First-principles data

Crystal & Space group & Theory & Calculated density [g/cm³] & Decomposition energy ΔE_d (compound minus competing phases) [meV atom⁻¹] & Atomization energy per atom [eV per atom] & Total density of states (TDOS) at E_F [per eV per atom] & expt. \\
\hline
cubic Bi₈Ni₁₂O₃₇ & P23 & r²SCAN & 7.85 & 22 & 4.15 & 0.41 & - \\
hexagonal Fe₅Si₃ & P6₃/mcm & r²SCAN & 6.61 & 6 & 4.91 & 0.56 & density 6.55 g/cm³ (hexagonal) \\